Calculated properties

niobium trialuminide (I4/mmm), vacancy-mediated migration of bismuth, Al-site substitutional–vacancy pair, vacancy also on the Al site
functional: DFT-r2SCAN
remark: not checked against measurements
solute-vacancy binding energy (positive if they attract): 0.93 eV

zirconium carbide (Fm-3m), vacancy-mediated migration of niobium, Zr-site substitutional–vacancy pair, vacancy also on the Zr site
functional: RPBE on r²SCAN geometries
remark: not checked against measurements
solute-vacancy binding energy (positive if they attract): 0.26 eV

RuTi (Pm-3m), vacancy-mediated migration of zinc, Ti-site substitutional–vacancy pair, vacancy also on the Ti site
functional: PBEsol on r²SCAN geometries
remark: not checked against measurements; may not be converged with the cell's size
solute-vacancy binding energy (positive if they attract): -0.37 eV

IrAl (Pm-3m), vacancy-mediated migration of cadmium, Al-site substitutional–vacancy pair, vacancy also on the Al site
functional: optB86b-vdW on r²SCAN geometries
remark: not checked against measurements
solute-vacancy binding energy (positive if they attract): -0.09 eV

TiTaN2 (I41/amd), vacancy-mediated migration of tin, alloy with ordered site occupancy, diffusing atom at a N lattice site, forming a pair with a missing N atom
functional: PBEsol on r²SCAN geometries
remark: not checked against measurements
solute-vacancy binding energy (positive if they attract): 1.15 eV

rhodium aluminide (Pm-3m), vacancy-mediated migration of gold, Rh-site substitutional–vacancy pair, vacancy also on the Rh site
functional: RPBE on r²SCAN geometries
remark: not checked against measurements
solute-vacancy binding energy (positive if they attract): 0.35 eV

divanadium nitride (P-31m), vacancy-mediated migration of hafnium, replacing vanadium, with a vanadium-site vacancy as its partner
functional: DFT-r2SCAN
remark: not checked against measurements
solute-vacancy binding energy (positive if they attract): 0.24 eV

Ni2Al3 (P-3m1), Rh migration by the vacancy mechanism, on Al's site, paired with a vacancy of Al
functional: PBEsol on r²SCAN geometries
remark: not checked against measurements; the host rearranges differently round the pair and the lone vacancy; in the lowest pair an atom of Ni has filled the Al vacancy and left its own site empty
solute-vacancy binding energy (positive if they attract): 0.53 eV

ScAl (Pm-3m), vacancy-mediated migration of silver, Al-site substitutional–vacancy pair, vacancy also on the Al site
functional: optB86b-vdW on r²SCAN geometries
remark: not checked against measurements
solute-vacancy binding energy (positive if they attract): -0.02 eV

Ti2AlC (P63/mmc), Bi migration by the vacancy mechanism, on Al's site, paired with a vacancy of Al
functional: RPBE on r²SCAN geometries
remark: not checked against measurements
solute-vacancy binding energy (positive if they attract): 0.25 eV

ruthenium monosilicide (Pm-3m), vacancy-mediated migration of lithium, Si-site substitutional–vacancy pair, vacancy also on the Si site
functional: PBEsol on r²SCAN geometries
remark: not checked against measurements; may not be converged with the cell's size
solute-vacancy binding energy (positive if they attract): -0.40 eV

zirconium disilicide (Cmcm), vacancy-mediated migration of manganese, on Zr's site, paired with a Zr vacancy, axes c < a < b
functional: DFT-r2SCAN
remark: not checked against measurements
solute-vacancy binding energy (positive if they attract): -0.05 eV